Simulation summary

crystal	symmetry	case	theory	remark	result
CH<sub>3</sub>NCH(ads) → CH<sub>3</sub>NC(ads) + H(ads) on RuAl(110) with mixed Al/Ru termination	-	-	RPBE//rev-vdW-DF2	not checked against measurements	ΔE<sub>rxn</sub> (species adsorbed separately) -0.23 eV
bare a-HfO<sub>2</sub>	-	S atom (in C2H5S; bonded to C, and to Hf of the surface) of reacted EtSH (split into C2H5S (on Hf) and H (on O)), at a coverage of 0.84/nm²	PBEsol ΔSCF on r²SCAN+rVV10 geometries	not checked against measurements; one small patch, and a learned potential made the glass; other products may be lower	ΔE<sub>B</sub>(S 2p3/2) relative to S bound to H and C in C₂H₅SH(g) -2.65 eV
WN	Pm-3m	Rh on N's site	r2SCAN meta-GGA	not checked against measurements	Rh impurity formation energy, referenced to bulk Rh and N<sub>2</sub> 3.75 eV
Al(111) with no preadsorbed species	-	band of the skeletal bend at C bonded to O and Ru (mixed with the skeletal bend at Ru bonded to three Al and six C; symmetric Ru-C stretch of C bonded to O and Ru; the 2nd highest in wavenumber of 3 such; 2 modes per cell) at the reacting site after the step Ru(dmbd)(CO)3 → Ru(dmbd)(CO)2* + CO* (dmbd = 2,3-dimethylbutadiene), slab model with a cell area of 1.1 nm²	r²SCAN+rVV10	such values missed their lab check in r2SCAN+rVV10; the product may have lower forms	intensity-weighted centroid of the harmonic frequencies 453 1/cm; harmonic frequency with H replaced by D 453 1/cm